Calculations on Sr at the La position (next to 4 Al and 4 Mg) in MgLa3Al2 [P-3m1] (1/18 substitution) with r2SCAN+SOC yield a substitution energy of 0.51 eV.

Calculations on La at the Ca position in kutnohorite CaMnC2O6 (1/4 substitution) with WC (remark: doubtful: it includes the strain energy of another functional's geometry) yield a substitution energy of 1.47 eV.

Calculations on Cd at the vanadium position (12-fold site) in V3B2 [P4/mbm] (1/18 substitution) with SevenNet-l3i5 (machine-learned potential) yield a substitution energy of 3.10 eV.

Calculations on Bi substituting for As in Zr3Ti3SiAs2 [P31m] (1 in 6) with SevenNet-0 (machine-learned potential) yield a substitution energy of 1.89 eV.

Calculations on Cu at the Fe position (site 2 of 2) in Mn3Fe4 [R3] (1/20 substitution) with PBEsol (remark: doubtful: the cells may differ in a second way, such as a distortion that only some of them made, so their differences needn't come from the stated change) yield a substitution energy of 0.46 eV.

With r²SCAN, we obtain for Ag at the Pt position in LaPt4Zn [F-43m] (1/16 substitution) a substitution energy of 0.94 eV.

With r2SCAN+D3(BJ), we obtain for Al at the In position (4-fold site) in In2Te3 [P1] (1/14 substitution) a substitution energy of -0.19 eV.

With HSE06, we obtain for Sb at the Cu position (site 1 of 2) in kesterite Cu2ZnSnSe4 [I-4] (1/8 substitution) (remark: doubtful: it includes the strain energy of another functional's geometry) a substitution energy of 3.61 eV.

With SevenNet-0+D3(BJ) (machine-learned potential), we obtain for Se at the Te position (next to 2 Cd and 2 Mg) in MgCd2STe2 [Cm] (1/12 substitution) a substitution energy of -0.56 eV.

Calculations on Pb at the Tl position (12-fold site) in AgTl3Te2 [P2_1/c] (1/12 substitution) with r²SCAN yield a substitution energy of 0.81 eV.

Calculations on Y at the Nb position in trigonal LiNbO3 (1/8 substitution) with r²SCAN yield a substitution energy of 3.78 eV.

With HSE06, we obtain for Cl at the N position (next to 3 Hf and 3 Zr) in Hf3Zr4TiN8 [R-3m] (1/16 substitution) a substitution energy of 5.17 eV.

Calculations on Fe at the Pt position in K3PtH5 [P4/mbm] (1/4 substitution) with HSE06 (remark: doubtful: it includes the strain energy of another functional's geometry) yield a substitution energy of 2.75 eV.

Calculations on Li at the Pd position in FeCoPd2P2 [P-4m2] (1/8 substitution) with r2SCAN+SOC yield a substitution energy of -0.53 eV.

Calculations on Mg substituting for Ag (next to 6 Al and 3 Y) in YAgAl [P31m] (1 in 9) with LDA (remark: doubtful: it includes the strain energy of another functional's geometry) yield a substitution energy of 1.10 eV.

Calculations on Hf at the Ir position in Ca5Ir3O12 [P-62m] (1/6 substitution) with r²SCAN (remark: doubtful: two programs disagree under PBEsol) yield a substitution energy of -7.98 eV.

Calculations on Sc at the La position in La2BiO2 [I4/mmm] (1/10 substitution) with mBEEF (remark: doubtful: it includes the strain energy of another functional's geometry) yield a substitution energy of 0.92 eV.

Calculations on As substituting for Ge in Hf3Zr2Ge3 [P63/mcm] (1 in 12) with PET-OMat-S (machine-learned potential) yield a substitution energy of -0.45 eV.

Calculations on Sn substituting for Ge in Hf2GeSb [P63/mmc] (1 in 8) with r²SCAN yield a substitution energy of 1.33 eV.

Calculations on Sn at the Al position (next to 4 P) in Ga3Al2P4Sb [Cm] (1/6 substitution) with PET-OMat-S (machine-learned potential) yield a substitution energy of 1.51 eV.

Calculations on Fe at the Ru position in NaBa3RuO6 [R-3c] (1/4 substitution) with HSE06 (remark: not the ground state; doubtful: two programs disagree under PBEsol) yield a substitution energy of 0.73 eV.

Calculations on Si substituting for Al (site 1 of 2) in InAl2BP4 [R3m] (1 in 8) with PBEsol yield a substitution energy of 1.21 eV.

With LDA, we obtain for F at the B position in AlB2-type ScB2 (1/16 substitution) (remark: doubtful: it includes the strain energy of another functional's geometry) a substitution energy of -0.14 eV.

With HSE06, we obtain for Sb substituting for Ta in NaBa3TaO6 [R-3c] (1 in 4) a substitution energy of 5.15 eV.

With LDA, we obtain for Ga at the Ta position in TaSi2 [P3_112] (1/9 substitution) (remark: doubtful: it includes the strain energy of another functional's geometry) a substitution energy of 4.03 eV.

With r²SCAN, we obtain for Ni at the Co position in Ti2CoGa [P4/mmm] (1/8 substitution) a substitution energy of -0.22 eV.

Calculations on Br at the Te position in ScTeS [Cmcm] (1/12 substitution) with PBEsol yield a substitution energy of -0.95 eV.

Calculations on Mg at the Ti position in ramsdellite TiO2 (1/8 substitution) with AM05 (remark: doubtful: it includes the strain energy of another functional's geometry) yield a substitution energy of 5.89 eV.

With rMS-RPBEl, we obtain for Pd at the Ni position in La4Pt3Ni [Pmm2] (1/4 substitution) (remark: doubtful: it includes the strain energy of another functional's geometry) a substitution energy of -1.10 eV.

With SevenNet-0 (machine-learned potential), we obtain for N at the O position (3-fold site) in Hf3TiO8 [P-43m] (1/16 substitution) a substitution energy of 5.11 eV.

Calculations on Se at the P position (6-fold site) in Ca3Al2P4 [C2/c] (1/16 substitution) with PBEsol yield a substitution energy of 0.07 eV.

With HSE06, we obtain for Cd substituting for Mo (4-fold site) in beta′-MoO3 [P21/c] (1 in 8) (remark: doubtful: it includes the strain energy of another functional's geometry) a substitution energy of 11.63 eV.